| Crystal | Space group | Case | Theory | Remark | Result |
|---|---|---|---|---|---|
| fivefold site on the (100) surface of ScF3 | - | ligand transfer F* + SiCl3(CH3) → Cl* + SiFCl2(CH3), which hands Cl to a top Sc atom (originally bonded to 5 F), surface unit cell of 1.62 nm² | transition-state theory on HSE06-D3(BJ)//r2SCAN+rVV10 | r2SCAN+rVV10 missed its lab check on barriers; the barrier may be largely the molecule's release from another site | log10 of the rate of crossing the barrier in s⁻¹ (from the gas at 1 Torr, per free site, 250 °C) 3.8; log10 of the rate of crossing the barrier in s⁻¹ (from the gas at 1 Torr, per free site, 350 °C) 3.2; log10 of the rate constant of crossing the barrier in s⁻¹ (from the adsorbed state, 150 °C) 7.6; log10 of the rate constant of crossing the barrier in s⁻¹ (from the adsorbed state, 250 °C) 8.4; log10 of the rate constant of crossing the barrier in s⁻¹ (from the adsorbed state, 350 °C) 9.0 |
| Al3Pd2 | P-3m1 | isolated [0001] nanowire with a diameter of 0.44 nm, made, Al3Pd2 per period, 5 atoms in total | PBEsol on rescaled r2SCAN geometries | - | density of states at the Fermi level 0.305 states/(eV atom) |
| gas-phase protolysis Ti(CH3)2Cp2 + N2H4 → Ti(NH2NH)(CH3)Cp2 + CH4 | - | - | r2SCAN-D4//ωB97X-D3(BJ) | the same calculation in ωB97M-V missed its lab check on activation energies | activation enthalpy at 298 K (from separated reactants, singlet path) 82.7 kJ/mol |
| a-InGaZnO (In:Ga:Zn = 1:3:2) | - | Ga atom (bonded to 4 O; 2.96 Å from the defect) at an O vacancy holding two H (charge 0; as two H on metals; the missing O was bonded to 2 Ga and 2 Zn; nearest metals Zn at 1.9 Å, Ga at 2.0 Å, Ga at 2.1 Å, Zn at 2.4 Å and Zn at 3.4 Å) | r²SCAN | such values missed their lab check; a learned potential made the glass | quadrupole coupling C_Q of ⁷¹Ga -18.7 MHz; field-gradient asymmetry η 0.81 |
| monoclinic hafnia | - | lutetium–titanium defect pair (Lu_Hf–Ti_Hf), charge 0, spin 1/2, about C1 symmetry, nucleus: O with 1 Ti at 1.82 Å, 1 Hf at 2.19 Å and 1 Lu at 2.24 Å, 2.58 Å from the atom with the most spin | r2SCAN on HSE06 geometries | in a test radical the isotropic part was over 25% off the all-electron value | isotropic ¹⁷O hyperfine coupling a -19.2 MHz; axial ¹⁷O hyperfine coupling b (A∥ = a + 2b) -17.5 MHz |
| bare MgO (100) substrate | - | F atom (bonded to C, and to Mg of the surface; F-C 1.52 Å, F-surface Mg 2.08 Å) of intact adsorbed hexafluorobutadiene, areal coverage of 0.71 per square nanometer | PBEsol ΔSCF on r2SCAN+rVV10 geometries | not checked against measurements; at best metastable, as a reacted form is lower | core-level F 1s binding-energy shift (relative to F bonded to C in gaseous C4F6, 1.35 Å from its heavy neighbour) -3.48 eV |
| gaseous LaCl3(AsH3) | - | name: (arsine)trichlorolanthanum | binary-encounter-Bethe (BEB) theory on G0W0 levels//ωB97X-D3(BJ) | not checked against measurements | electron-impact ionization rate coefficient (Maxwellian electrons, kT = 2 eV) 5.8e-16 m³/s; electron-impact ionization rate coefficient (Maxwellian electrons, kT = 3 eV) 5.2e-15 m³/s; electron-impact ionization rate coefficient (Maxwellian electrons, kT = 5 eV) 3.4e-14 m³/s; electron-impact ionization rate coefficient (Maxwellian electrons, kT = 10 eV) 1.7e-13 m³/s |
| beta-silicon nitride | - | titanium–hydrogen defect pair (Ti_Si–H_i), total spin moment of 1 μB in the 0 charge state and 0 μB in the -1 charge state, with a metastable structure in the 0 charge state | r²SCAN | a lower electronic state was found; one vibration describes it poorly; such barriers missed their lab check, and real ones can be far lower | classical capture barrier from the configuration-coordinate curves (electron capture at charge 0) 0.00 eV |
| cubic La2O3 | Ia-3 | interstitial Ru | HSE06 | a lower state may be missing; less sure for a partly filled d or f shell; r2SCAN misplaces the host's 4f levels; an unsure finite-size correction; the host's gap may be too narrow; this method missed its lab check | transition level above valence band (+5/+4) 0.77 eV; transition level below conduction band (+5/+4) 4.17 eV |
| gaseous MnBr(CO)2 | - | name: bromodicarbonylmanganese | G0W0@ωB97X-D3(BJ)//ωB97X-D3(BJ) | not checked against measurements | binding energy of occupied level 19 (counted from the highest, with levels of like energy grouped) 35.9 eV |
| AlTa2C | P63/mmc | vacancy-assisted potassium migration, substitutional on the Al site, paired with V_Al | r²SCAN | not checked against measurements; activation energies built on it missed their lab check | migration barrier (within the (001) plane) 1.16 eV; top of the highest hop in which the guest moves (above the lowest guest-vacancy pair) 1.16 eV |
| OH-terminated α-cristobalite SiO2(101) with 4.9 single Si-OH groups per nm² | - | band of the torsion of OH bonded to Si (one mode per cell) at the reacting site before the step O-HfCl3* + H2Se → O-HfCl2(SeH)* + HCl (earlier: HfCl4 binds at O-H and loses Cl as HCl), 1.6 nm² supercell | HSE06-D3(BJ) | such values missed their lab check in r2SCAN+rVV10 | harmonic wavenumber 510 cm-1 |
| surface step MoBr4* + Si* ⟶ MoBr3* + SiBr* on Mo5Si3(110) terminated by Si | - | - | optB88-vdW//rev-vdW-DF2 | the same calculation in rev-vdW-DF2 missed its lab check; only an estimate, as no saddle converged; the top lies below the separated reactants or products | activation barrier from the separately adsorbed reactants -0.26 eV |
| aqueous Al(OH)2(H2O)-OAl(OH)2(H2O) + HBr reaction (Al–O cleavage, Al2O3 cluster model) | - | direct mechanism with no adduct intermediate, 3 additional explicit waters, preformed etchant complex at 1 mol/L | ωB97M-V/SMD//B3LYP-D4 | this method missed its lab check; the change with temperature is unreliable; the metal has fewer neighbors than in many solids, so may react far more easily than its film; the metal may hold too few waters; ωB97M-V's barriers on metals are below measured ones; forms with a further bridge, which can be much lower, were left out | Gibbs energy barrier at 80 °C (largest rise from the reactants or any minimum reached first) 64.7 kJ/mol; log10 of the Eyring rate per bond in s⁻¹ (80 °C, 1 mol/L of preassociated etchant) 3.3 |
| diffusion of the pair of substitutional S and a vacancy on Si sites along the coincidence interface of Si-terminated NiSi2(111) with Si-terminated 3C-SiC(111) | - | coincidence-site match of 9:13 surface cells, θ = 13.9°, SiC strain 2.9%, 2.9% | GGA-PBEsol | the same calculation in r2SCAN missed its lab check; an idealized interface | migration barrier (along [-101]) 2.10 eV; migration barrier (along [1-21]) 2.10 eV; migration barrier in the easiest direction minus the bulk's 0.70 eV; migration barrier in the easiest direction minus the bulk's, plus the segregation energy 0.02 eV |
| wet-etch reaction in which aqueous OH⁻ breaks the Ge-Ge bond of germanium modeled as a Ge(GeH3)(OH)2-GeH3 cluster | - | associative path, 1 extra explicit water, 1 M etchant | ωB97M-V/C-PCM//B3LYP-D4 | this method missed its lab check; with so few waters the separated reactants lie too high, so the etchant seems too reactive | Gibbs energy of the reactant complex relative to the separated reactants (25 °C) -23.3 kJ/mol; Gibbs energy of the first transition state relative to the separated reactants (Ge-O forms and H transfer, 25 °C) -2.9 kJ/mol; Gibbs energy of the first intermediate relative to the separated reactants (adduct, 25 °C) -14.1 kJ/mol; Gibbs energy of the second transition state relative to the separated reactants (Ge-Ge breaks, 25 °C) -2.9 kJ/mol; Gibbs energy of the second intermediate relative to the separated reactants (with the bond broken and a new group on the center, 25 °C) -6.3 kJ/mol; Gibbs energy of the third transition state relative to the separated reactants (H transfer, 25 °C) 21.4 kJ/mol |